Calculations on the etch step (*O)3Si(OCH3) + HF(g) + NH3(g) → (*O)2SiF(OCH3) + *OH + NH3(g) (HF breaking the Si-O back bond, with NH3 as the proton's relay) on α-cristobalite SiO2(101) with 4.9 OCH3 per 100 Å² (1.63 nm² slab model) with HSE06-D3(BJ)//r2SCAN+rVV10 with a ωB97M-V cluster correction (remark: not checked against measurements) yield a total adsorption energy of the two co-adsorbed reactants (negative for exothermic adsorption) of -0.99 eV, a reaction energy from separated reactants to separated products of 0.46 eV and a final-state energy relative to the separated reactants (products still adsorbed) of -0.04 eV.
Calculations on the etch step (*Ge)2(*GeH)Ge(SH) + HF(g) + HF(g) → (*Ge)2GeF(SH) + *GeH2 + HF(g) (HF breaking the Ge-Ge dimer bond, with a second HF as the proton's relay) on Ge(100)-(2×1), with one SH and one H on each dimer, and every SH on the same side of the row (at a site where one Ge atom starts bonded to S at 2.26, Ge at 2.45, Ge at 2.46, Ge at 2.50 Å, 1.28 nm² cell) with RPBE//r2SCAN+rVV10 (remark: not checked against measurements) yield a total adsorption energy of both molecules before reaction, negative if bound of -0.23 eV, a reaction energy from the separated reactants to the separated products of 0.22 eV, an E(adsorbed products) − E(separated reactants) of 0.07 eV and a reaction energy of the product desorption step of 0.14 eV.
Calculations on the etch step (*N)2(*NH)Si(NH2) + HF(g) + H2O(g) → (*N)(*NH)SiF(NH2) + *NH + H2O(g) (HF breaking the Si-N back bond (to *N), with H2O as the proton's relay) on β-Si3N4(0001) surface with 6.0 NH2 and 6.0 NH groups per nm² (A = 1.50 nm² per surface cell) with r2SCAN+rVV10 (remark: not checked against measurements) yield a total adsorption energy of both molecules before reaction, negative if bound of -1.50 eV, a reaction energy from the separated reactants to the separated products of 0.56 eV, an overall reaction energy at the most favorable site found, separated reactants to separated products of -0.41 eV and an E(adsorbed products) − E(separated reactants) of -0.01 eV.